Calculated properties

Within HSE06 on r2SCAN geometries, an O atom (bonded to 4 In; 3.38 Å from the defect) (the higher in coupling of 2 such) at interstitial H (charge +1; as a hydroxyl; nearest metals Zn at 2.4 Å, In at 2.6 Å, In at 2.7 Å, In at 3.0 Å and In at 3.1 Å) in amorphous In-Zn mixed oxide with a molar In-to-Zn ratio of 5:1 (remark: such values missed their lab check; a learned potential made the glass; the sign means little, as η is near 1) is found to have a C_Q (e²qQ/h) of ¹⁷O of 1.86 MHz.
The etch step *GaF + *N + HF(g) + H2O(g) → *GaF-F + *N-H + H2O(g), where F is shared with Ga (HF splitting its H-F bond over GaF and N, with H2O as the proton's relay) on GaN (0001) slab carrying 0.75 F per top Ga (at a site where one N atom starts bonded to Ga at 1.95, Ga at 1.97, Ga at 1.98, Ga at 1.99 Å, 1.05 nm² cell) was studied in ωB97M-V//r2SCAN+rVV10 (remark: not checked against measurements; a barrierless path may exist; a higher saddle may lie on the way; a lower path may exist; other bonds change too; the barrier may be largely the molecule's release from another site; the polar slab has an unscreened field; the product isn't quite the equation's; the saddle covers only a later part of the step; the saddle covers only part of the step), where its backward barrier from the adsorbed product state equals 1.43 eV.
Within PBE0-D3(BJ)//ωB97X-D3(BJ), the reactant-complex minimum on the gas-phase potential energy surface for the protolysis RhCl₃ + (CH₃)₂NNH₂ → Rh(CH₃N(CH₃)NH)Cl₂ + HCl (singlet) (remark: not checked against measurements; a ground state's spin is unsure) is found to have an enthalpy change from the free reactants at 298 K of -189.2 kJ/mol.
Within LAK on r2SCAN geometries, a Ga atom (neighbours O at 1.84, 1.86, 1.91 and 1.94 Å; nearest metal Ga at 2.81 Å; 4.01 Å from the defect) at an O vacancy with two H 3.0 Å away (charge +1; as H2; the missing O was bonded to 1 Ga and 2 Zn; the metals nearest to the vacant site are Ga at 1.8 Å, Zn at 2.6 Å, Zn at 2.8 Å, In at 3.1 Å and Ga at 3.7 Å) in low-density amorphous InGaZnO₄ (4.75 g/cm³) (remark: a learned potential made the glass; the structure isn't a minimum in HSE06; this form is never the stable one in HSE06) is found to have a s-like net spin within the atom's PAW radius of 0.001 electrons, a p-electron spin moment of the atom within its PAW sphere of -0.001 electrons and an on-site d spin population (PAW sphere) of 0.002 electrons.
Within hybrid DFT (HSE06), Ga vacancy point defect near the junction of GaN(0001) and Al₀.₂₅Ga₀.₇₅N lattice-coherent with it in the plane (1.0 Å into the Al0.25Ga0.75N from interface 2, the N face, (000-1), of GaN against Al0.25Ga0.75N, at a site bonded to 4 N) (remark: one site in one model; the defect moves or rebonds away from this site) is found to have a net spin magnetic moment in charge state +4 of 1 Bohr magnetons, a smallest N-N interatomic distance across the vacant site (charge state +4) of 1.26 angstrom and a maximum Hirshfeld spin moment on a single atom (N), charge state +4 of 0.75 Bohr magnetons.
Within DFT (r2SCAN), InAlP₂:C (space group P-4m2) with C substituting 1.56% of P, [C_P] = 3.4×10²⁰ cm⁻³ (ordered alloy, periodic array of neutral dopants, at the undoped r2SCAN lattice, no spin-orbit coupling) (remark: not checked against measurements) is found to have a root-mean-square matrix element for hole scattering by dopants, multiplied by the cell volume, at wavevector transfer 0.48 Å⁻¹ and 0.17 eV from the band edge of 50 eV Å³.
Within r2SCAN ΔSCF on r2SCAN+rVV10 geometries, an F atom (bonded to C, and to Zr of the surface) of intact adsorbed hexafluorobutadiene on monoclinic ZrO₂(-111) hydroxylated to 4.5 bridged OH groups/nm² (coverage 0.75 per nm²) (remark: not checked against measurements) is found to have a ΔBE(F 1s) vs. F bonded to C at 1.31 Å in C₄F₆(g) of -3.38 eV, an initial-state part of the F 1s shift (relative to F bonded to C in gaseous C4F6, 1.31 Å from its heavy neighbour) of -1.40 eV and a final-state (screening) part of the F 1s shift (relative to F bonded to C in gaseous C4F6, 1.31 Å from its heavy neighbour) of -1.98 eV.
Within rev-vdW-DF2, the reaction Al(hfac)(CH3)* → Al(CH3)* + hfac* on Al/Cu-terminated η2-CuAl(001) (axes b < c < a) (hfac: hexafluoroacetylacetonate) (remark: a lower path, on which other bonds change too, may exist) is found to have an Al–O distance in the transition state, breaking bond of 3.62 angstrom, an imaginary frequency of the transition state (magnitude, rigid slab) of 18 1/cm and a ΔE_ZPE‡ for the forward reaction of -0.05 eV.